Simulation summary

Formula; Case; Method; Remark; F-F distance at the transition state, a bond that the reaction breaks [angstrom]; Lower bound on the imaginary frequency of the transition state [cm-1]
Si(100)-(2×1), with one F on each dimer atom; "etch step F2(g) → F (on a further Si and a further Si) + F (on the site's own Si), with the surface's Si-Si parted (the first reaction of F2 near the Si-Ge back bond of (*Ge)2SiF2; once the site has reacted with 1 F2; Ge in place of three of the site's Si neighbours), 1.18 nm² cell"; r²SCAN+rVV10; the saddle may be that of another motion; 1.41; 57